Calculated properties

According to PBEsol on HSE06 geometries, the (Cᵢ + Sc_Si) complex in 4H-SiC (4H polytype, charge 0, spin 1/2, on the quasi-cubic site of Si, about Cs symmetry, nucleus: Sc with 6 C at 2.09 to 2.61 Å, part of the defect, 2.34 Å from the atom with the most spin) (remark: transition-metal guests' couplings missed their lab check) has an isotropic ⁴⁵Sc hyperfine coupling a of -25.2 MHz and an axial ⁴⁵Sc hyperfine coupling b (A∥ = a + 2b) of 7.99 MHz. At the r2SCAN on HSE06 geometries level, the (Sc_Mg + Ga_Mg) complex in MgO (charge +1, spin 1/2, about C2v symmetry, nucleus: Sc with 6 O at 2.09 to 2.12 Å, part of the defect, 3.07 Å from the atom with the most spin) (remark: transition-metal guests' couplings missed their lab check; this charge is never the stable one) shows an isotropic ⁴⁵Sc hyperfine coupling a of 1.06 MHz and an axial ⁴⁵Sc hyperfine coupling b (A∥ = a + 2b) of 0.44 MHz. At the r2SCAN on HSE06 geometries level, the (W_Hf + Sc_Hf) complex in ordered Hf₀.₅Zr₀.₅O₂ in Pc (polar orthorhombic phase, Hf and Zr in alternate (001) planes, charge 0, spin 1/2, about C1 symmetry, nucleus: Sc with 7 O at 2.06 to 2.49 Å, part of the defect, 3.57 Å from the atom with the most spin) (remark: transition-metal guests' couplings missed their lab check) shows an isotropic ⁴⁵Sc hyperfine coupling a of -0.39 MHz and an axial ⁴⁵Sc hyperfine coupling b (A∥ = a + 2b) of 0.36 MHz. At the DD-PBE0 on HSE06 geometries level, the (Ti_Al + Sc_Al) complex in AlN (charge -1, spin 1, about Cs symmetry, nucleus: Sc with 4 N at 2.05 to 2.09 Å, part of the defect, 2.85 Å from the atom with the most spin) (remark: transition-metal guests' couplings missed their lab check; the orbital term is left out, and may be large) shows an isotropic ⁴⁵Sc hyperfine coupling a of -7.16 MHz and an axial ⁴⁵Sc hyperfine coupling b (A∥ = a + 2b) of 4.50 MHz. According to DD-PBE0 on HSE06 geometries, the (Hᵢ + Sc_Hf) complex in monoclinic HfO₂ (charge -1, spin 1/2, about C1 symmetry, nucleus: Sc with 7 O at 2.10 to 2.23 Å and 1 H at 2.38 Å, part of the defect, 4.14 Å from the atom with the most spin) (remark: transition-metal guests' couplings missed their lab check; this charge is never the stable one) has an isotropic ⁴⁵Sc hyperfine coupling a of -0.44 MHz and an axial ⁴⁵Sc hyperfine coupling b (A∥ = a + 2b) of -0.67 MHz. At the HSE level, Sc on Al's site in α-Al2O3 in R-3c (charge -1, spin 1/2, about C1 symmetry, nucleus: Sc with 6 O at 2.04 to 2.19 Å, part of the defect and with the most spin) (remark: transition-metal guests' couplings missed their lab check; the orbital term is left out, and may be large) shows an isotropic ⁴⁵Sc hyperfine coupling a of -62.1 MHz and an axial ⁴⁵Sc hyperfine coupling b (A∥ = a + 2b) of 39.7 MHz.